Calculated properties

| Formula | Space group | Case | Functional | Remark | Result |
|---|---|---|---|---|---|
| 3C-SiC | F-43m | B on Si's site next to P on Si's site, 3C polytype, charge 0, Cs symmetry, atom: the defect's B, with 4 C as neighbours | DFT-r2SCAN | - | maximum eigenvalue of the atom's 3×3 on-site Hessian block (all other atoms frozen) 16.3 eV/Å²; intermediate principal value of the onsite force-constant tensor Φ$_{ii}$ (all other atoms clamped) 16.0 eV/Å²; smallest eigenvalue of the on-site force-constant matrix with all other atoms held fixed 13.4 eV/Å² |
| In-Zn-O in the amorphous phase (In:Zn at. ratio 1:2) | - | O atom (bonded to 2 In and 2 Zn; 2.41 Å from the defect) at interstitial H (charge -1; as H on metal; nearest metals Zn at 1.8 Å, In at 1.9 Å, In at 2.3 Å, Zn at 2.8 Å and Zn at 3.2 Å) | DFT-r2SCAN | not checked against measurements; a learned potential made the glass; usually not the lowest form at this charge; includes a lasting rearrangement of the glass; without the cell's charged background, about 0.2 eV higher per unit of positive charge; with the core hole its sign may differ | initial-state ΔBE(O 1s) vs. the O mean in the defect-free film -0.28 eV; initial-state contribution to the O 1s binding energy shift, referenced to the same atom with no defect present -0.29 eV |
| reaction Ru(Me-amd)2(CO)2* → Ru(Me-amd)(CO)2* + Me-amd* on Ru(10-15) precovered with 5.9 CH3 per nm² | - | 1.69 nm² cell, Me-amd: N,N'-dimethylacetamidinate | rev-vdW-DF2 | the layer rearranges into a higher form than its reference, and a lower one may exist; the search may have missed a lower arrangement of the layer | length of the breaking Ru-N bond in the transition state 2.77 Å; imaginary frequency of the transition state (magnitude, rigid slab) 85 cm^-1; q$_{Bader}$(ads) at the TS -1.01 e; zero-point energy correction to the forward activation energy -0.01 eV |
| In-Ga-O in the amorphous phase (In:Ga at. ratio 1:2) | - | O atom (bonded to 2 In and 1 Ga at 1.84 to 2.16 Å), defect-free quenched configuration #4 | HSE06 on r²SCAN geometries | such values missed their lab check; a learned potential made the glass | ¹⁷O quadrupole coupling constant (C_Q) 6.33 MHz |
| reaction Rh(MeCp)(chd)* → Rh(MeCp)* + chd* on Rh(111) precovered with 7.6 O per nm² | - | 1.57 nm² cell, chd: 1,3-cyclohexadiene | harmonic transition-state theory on RPBE//rev-vdW-DF2 | the layer has a lower arrangement that the search missed; the search may have missed a lower arrangement of the layer; any barrier to entering the layer is left out; DFT didn't follow the whole path; may be too fast, as any rise to the separated fragments isn't counted | log10 of the reactive sticking coefficient at 300 °C, neglecting site blocking by the layer -18.7 |
| wurtzite aluminum nitride | - | Sc-for-Al substitution complexed with the N self-interstitial, charge 0, spin 1/2, about Cs symmetry, nucleus: Sc with 6 N at 2.03 to 2.78 Å, part of the defect, 2.08 Å from the atom with the most spin | DD-PBE0 on HSE06 geometries | transition-metal guests' couplings missed their lab check | Fermi contact hyperfine coupling of ⁴⁵Sc -12.7 MHz; axial anisotropic part b of the scandium-45 hyperfine tensor (A∥ = a + 2b) 0.92 MHz |
| SiGe (F-43m) with Mn on 6.25% of the Si sites (1.5×10²¹ cm⁻³) | - | ordered alloy, periodic array of neutral dopants, at the undoped r2SCAN lattice, no spin-orbit coupling | HSE06 on r²SCAN geometries | not checked against measurements | calculated host bandgap before doping 1.091 eV |
| reaction AlH3(N(CH3)3)* → AlH2(N(CH3)3)* + H* on Al/Rh-terminated RhAl(110) precovered with 15.8 Rh per nm² | - | slab area 1.01 × 10⁻¹⁴ cm² per cell | harmonic transition-state theory on optB88-vdW//rev-vdW-DF2 | the same calculation in rev-vdW-DF2 missed its lab check on clean surfaces' barriers; may be too fast, as any rise to the separated fragments isn't counted | log₁₀ of the surface reaction probability per collision from the gas phase at 300 °C 0.0 |
| bixbyite In2O3 | Ia-3 | N on O's site next to Si on In's site, in its lowest form at each charge | DFT-HSE06 | an unsure charge correction; not checked against measurements | shift per unit pressure of the (+4/+3) defect level measured from the valence band edge, E$_{T}$ − E$_{V}$ -63 meV/GPa; d(E$_{C}$ − E$_{T}$)/dp, +4/+3 level 100 meV/GPa |
| RuTi | Pm-3m | Ir on Ru's site, rich limits set by the pure elements or spontaneous vacancies, ignoring other compounds | RPBE on r²SCAN geometries | not checked against measurements | defect formation energy of dissolved Ir, Ru-rich chemical potentials, bulk Ir reference -0.40 eV; defect formation energy of dissolved Ir, Ti-rich chemical potentials, bulk Ir reference -1.88 eV |
| ($\bar{1}$11)-oriented monoclinic HfO$_{2}$ with a hydroxylated surface holding 2.3 terminal OH, 2.3 bridged OH and 2.3 H$_{2}$O per square nanometre | - | surface Hf atom (bonded to 7 O; 2.0 Å below the adsorbate-free surface's top heavy atom) beside reacted HF (split into F (on Hf) and H (on O)), adsorbate coverage of 0.76 per nm² | r²SCAN ΔSCF on r²SCAN+rVV10 geometries | its lab check passed, but had no case like this; its calibration, in a metal, may not carry over; other products may be lower; less sure for a transition metal in a compound | Hf 4f7/2 core ionization energy (relative to the vacuum level of the surface with no adsorbate, calibrated using one experimental peak) 21.13 eV |
| Ga dangling bond (backed by three N) with added SH near the interface of Al2O3 on Al0.25Ga0.75N(0001) | - | Al$_{2}$O$_{3}$/Al$_{0.25}$Ga$_{0.75}$N interface 1, gallium-polar (0001) orientation of the Al$_{0.25}$Ga$_{0.75}$N, 0.8 Å into the Al$_{0.25}$Ga$_{0.75}$N | DFT-HSE06 | one site in one model; the passivant also bonds to other atoms; the passivant doesn't stay bonded at the defect; the defect moves or rebonds away from this site; its depth differs with its charge | total spin magnetic moment (q = +1) 1 Bohr magnetons; largest atomic Hirshfeld spin population, on S, charge state +1 0.61 Bohr magnetons |
| OH* + * → H* + O* on Ir(100), with * a surface site | - | - | harmonic transition-state theory on r²SCAN+rVV10//rev-vdW-DF2 | the same calculation in rev-vdW-DF2 missed its lab check on barriers | base-10 logarithm of the forward reaction rate constant in s⁻¹ at 200 °C 5.1; base-10 logarithm of the forward reaction rate constant in s⁻¹ at 300 °C 6.5; base-10 logarithm of the forward reaction rate constant in s⁻¹ at 400 °C 7.5; log₁₀(k_−1/s⁻¹), reverse step, per site with θ = 1 for each reacting adsorbate, T = 300 °C 5.5 |
| bare rutile GeO2(110) | - | etch step *GeCl + HCl(g) → *GeCl-Cl + H (on 1 O) (HCl splitting its H-Cl bond; once the site has reacted with 1 HCl), 1.07 nm² cell | rev-vdW-DF2//r²SCAN+rVV10 | not checked against measurements; other bonds change too; sensitive to the slab's thickness | ΔE$_{rxn}$ from isolated reactants to product -1.27 eV |
| amorphous In-Ga-Zn-O (In:Ga:Zn = 2:1:3) | - | O atom (bonded to 1 In, 1 Ga and 2 Zn; 3.02 Å from the defect) at interstitial H (charge -1; as H on metal; nearest metals Zn at 1.7 Å, Zn at 1.9 Å, Zn at 2.5 Å, Zn at 2.8 Å and Zn at 3.1 Å) | DFT-r2SCAN | not checked against measurements; a learned potential made the glass; usually not the lowest form at this charge; includes a lasting rearrangement of the glass; without the cell's charged background, about 0.2 eV higher per unit of positive charge; with the core hole its sign may differ | initial-state ΔBE(O 1s) vs. the O mean in the defect-free film 0.09 eV; initial-state contribution to the O 1s binding energy shift, referenced to the same atom with no defect present -0.04 eV |
| α-cristobalite SiO$_{2}$(101) surface with 4.9 NH$_{2}$ groups per nm² | - | etch step (*O)3SiF + HF(g) → (*O)2SiF2 + *OH (HF breaking the Si-O back bond), simulation box with 1.63 nm² in-plane area | transition-state theory on r²SCAN+rVV10 | this method missed its lab check on barriers; the surface is metastable, as it has a lower form | log10 of the rate of passage through the TS in s⁻¹ per free site from the gas-phase reactant at 1 Torr and 250 °C -4.4; log10 of the rate of passage through the TS in s⁻¹ per free site from the gas-phase reactant at 1 Torr and 600 °C -1.6; log₁₀ of the surface reaction rate constant k (s⁻¹) from the adsorbed state at 25 °C -10.3; log₁₀ of the surface reaction rate constant k (s⁻¹) from the adsorbed state at 250 °C -0.6; log₁₀ of the surface reaction rate constant k (s⁻¹) from the adsorbed state at 600 °C 4.6 |
| zinc-blende gallium arsenide | - | Tc-for-Ga substitution, charge state 0 | DFT-r2SCAN | such values missed their lab check, which had only other elements; one k-point can split like atoms by about 0.3 eV | initial-state Ga 2p BE shift vs. the perfect crystal (avg. of 11 atoms, 4.0 Å from defect center) -0.05 eV |
| interstitial H in amorphous In-Ga-Zn oxide (In:Ga:Zn = 10:1:1) | - | 177-atom sample no. 2 | DFT-r2SCAN | a learned potential made the glass; the activation energy is too high, to judge by measurements | effective long-range hopping barrier with the deepest site as energy zero, charge +1 1.25 eV |
| H/Si(111) at 1 ML on top Si sites with 5.2 H atoms per nm² swapped for Cl | - | one impact of a neutral 25 eV Ar atom, perpendicular incidence, path 1.16 Å from Cl lying 2.0 Å above the top and 1.16 Å from Si lying 0.1 Å below the top, slab temperature 0 K, at the time of largest force on the projectile | r²SCAN+rVV10 on r²SCAN geometries | not checked against measurements; one trajectory, not a mean | PE vs. resting slab + distant projectile 7.94 eV |
| amorphous In-Ga-Zn-O (In:Ga:Zn = 2:3:1) | - | O atom (bonded to 1 Ga and 1 Zn; to 2 Ga and 1 Zn without the defect; 1.50 Å from the defect) at interstitial H (charge -1; as a hydroxyl; nearest metals In at 2.3 Å, Ga at 2.5 Å, Ga at 2.6 Å, Ga at 2.7 Å and Zn at 3.0 Å) | DFT-r2SCAN | not checked against measurements; a learned potential made the glass; metals trap two of the electrons, and in HSE06 such forms are almost never as stable as charge +1; includes a lasting rearrangement of the glass; without the cell's charged background, about 0.2 eV higher per unit of positive charge; with the core hole its sign may differ | initial-state ΔBE(O 1s) vs. the O mean in the defect-free film -1.01 eV; initial-state contribution to the O 1s binding energy shift, referenced to the same atom with no defect present -1.02 eV |
| an extra Au atom in amorphous Si3N4 | - | mean over cells' lowest sites | r²SCAN+rVV10 on r²SCAN geometries | not checked against measurements; a learned potential made the glass; the guest binds to a flaw of the glass in some cells; charge or spin leaves the guest in some cells; inside a band | trap level E$_{t}$ − E$_{v}$ (2+/+) -0.23 eV |
| osmium | P6$_{3}$/mmc | N interstitial, most stable position, N coordination: 4 Os | DFT-r2SCAN | - | N vibrational energy ħω (lowest of three modes, frozen host lattice) 91 meV; intermediate ħω of the three localized N modes in a rigid host lattice 91 meV; highest vibrational mode energy ħω of N (host atoms fixed) 113 meV |
| boron nitride | F$\bar{4}$3m | Cl-for-N substitution, charge state +2 | HSE06 (partly with r²SCAN force constants) + T-matrix | not checked against measurements; the defect's scattering is probably a little low; a charged defect's resonance can depend on the cell's size; from a small supercell, whose images affect the defect strongly | lowest resonant phonon-scattering frequency, sharp or broad, from the scattering phase shifts 12 THz |
| wurtzite gallium nitride | P6$_{3}$mc | Cd-for-Ga substitution complexed with a F interstitial, charge -1, C1 but nearly Cs symmetry, local vibrational mode: the 2nd highest of 8, mostly of atoms other than the defect's F | HSE06 at r²SCAN's lattice | - | ν$_{harm}$ 785 cm^-1 |